Task: estimate the r2SCAN+rVV10 result for monoclinic ZrSn₂O₄ (space group P2₁/c).
Answer: G 33 GPa and Young's modulus of elasticity 79 GPa

Task: estimate the r2SCAN result for Li2Ca9Ni2Pd5N4 (space group Pmm2).
Answer: G 34 GPa and Young's modulus of elasticity 87 GPa

Task: estimate the r2SCAN+U result for rhombohedral LaTi₁₅O₂₄ (space group R3̄).
Answer: G 68 GPa and Young's modulus of elasticity 183 GPa

Task: estimate the r2SCAN result for tetragonal CuMg₂InSe₄ (space group I4̄2m).
Answer: G 20 GPa and Young's modulus of elasticity 53 GPa

Task: estimate the r2SCAN+rVV10 result for chalcopyrite ZnGeP₂.
Answer: G 55 GPa and Young's modulus of elasticity 137 GPa

Task: estimate the r2SCAN result for Ta2VMnFe2Sb3 (space group P3m1).
Answer: G 73 GPa and Young's modulus of elasticity 186 GPa

Experimentally, AgGaS2 (I-42d) has a shear modulus of 19 GPa and a Young's modulus of 52 GPa.
Task: estimate the r2SCAN result for AgGaS2 (space group P21/c).
Answer: G 19 GPa and Young's modulus of elasticity 49 GPa

Task: estimate the r2SCAN result for tetragonal TiMoFeRu₃GaGe (space group P4/nmm).
Answer: G 112 GPa and Young's modulus of elasticity 290 GPa

Task: estimate the r2SCAN result for hexagonal Y₂ScBi₂Te (space group P6₃/mmc).
Answer: G 36 GPa and Young's modulus of elasticity 89 GPa

Q: What does r2SCAN give for tetragonal Ti₄MnIn₃ (space group P4/mmm)?
A: The G is 46 GPa and the Young's modulus of elasticity is 119 GPa.

Q: What does r2SCAN+U+rVV10 give for orthorhombic Ba₈MgCdSc₂Ru₂Mo₂O₂₄ (space group Pmm2)?
A: The G is 87 GPa and the Young's modulus of elasticity is 218 GPa.

Task: estimate the r2SCAN result for BaIr2Si2 (space group I4/mmm).
Answer: G 63 GPa and Young's modulus of elasticity 151 GPa

Task: estimate the r2SCAN result for cubic V₆InSb (space group Pm3̄).
Answer: G 73 GPa and Young's modulus of elasticity 180 GPa

Task: estimate the r2SCAN result for NaLa2Ta3O11 (space group Pn-3).
Answer: G 41 GPa and Young's modulus of elasticity 109 GPa

Q: What does r2SCAN give for hexagonal TiCrAs (space group P6̄2m)?
A: The G is 73 GPa and the Young's modulus of elasticity is 182 GPa.

Q: What does r2SCAN+rVV10 give for Na7BiSn2O10 (space group C2)?
A: The G is 55 GPa and the Young's modulus of elasticity is 136 GPa.

Q: What does PBEsol give for MgScV2MoN5 (space group P63mc)?
A: The G is 158 GPa and the Young's modulus of elasticity is 396 GPa.

Q: What does r2SCAN give for monoclinic Na₃MoF₆ (space group P2₁/c)?
A: The G is 21 GPa and the Young's modulus of elasticity is 56 GPa.

Task: estimate the r2SCAN result for MgZn2Se3 (space group Imm2).
Answer: G 24 GPa and Young's modulus of elasticity 65 GPa

Q: What does r2SCAN give for rhombohedral Al₂CO (space group R3̄m)?
A: The G is 137 GPa and the Young's modulus of elasticity is 335 GPa.

Task: estimate the r2SCAN+U result for orthorhombic Sr₂LuMn₂FeO₉ (space group Pnma).
Answer: G 97 GPa and Young's modulus of elasticity 246 GPa

Q: What does r2SCAN+U give for ZnNiFeGaO5 (space group P-1)?
A: The G is 80 GPa and the Young's modulus of elasticity is 208 GPa.

Task: estimate the r2SCAN result for Ba2MoO4 (space group I4/mmm).
Answer: G 59 GPa and Young's modulus of elasticity 154 GPa

Task: estimate the PBEsol result for MgTi2CN2 (space group P-3m1).
Answer: G 172 GPa and Young's modulus of elasticity 412 GPa

Task: estimate the r2SCAN+rVV10 result for monoclinic HgReCl₆ (space group C2).
Answer: G 7 GPa and Young's modulus of elasticity 17 GPa

Q: What does r2SCAN give for rhombohedral TiTa₇Fe₄Ir₆Sn₈ (space group R3m)?
A: The G is 82 GPa and the Young's modulus of elasticity is 213 GPa.

Q: What does r2SCAN give for Mg6ReO8 (space group Fm-3m)?
A: The G is 101 GPa and the Young's modulus of elasticity is 245 GPa.

Task: estimate the r2SCAN result for Ni8Be3AlSi4 (space group R3).
Answer: G 108 GPa and Young's modulus of elasticity 273 GPa

Task: estimate the r2SCAN result for triclinic Lu₂Ta₃ReRu₈OsSn₅ (space group P1).
Answer: G 118 GPa and Young's modulus of elasticity 299 GPa

Task: estimate the r2SCAN result for monoclinic FeIn₂Te₄ (space group Cm).
Answer: G 14 GPa and Young's modulus of elasticity 34 GPa

Task: estimate the r2SCAN+U result for triclinic Ba₃Fe₆O₆(AsO₃)₂(AsO₄)₂ (space group P1̄).
Answer: G 21 GPa and Young's modulus of elasticity 52 GPa

Task: estimate the r2SCAN+rVV10 result for orthorhombic Ba₂Sr₂BiSbTe (space group Pmc2₁).
Answer: G 13 GPa and Young's modulus of elasticity 35 GPa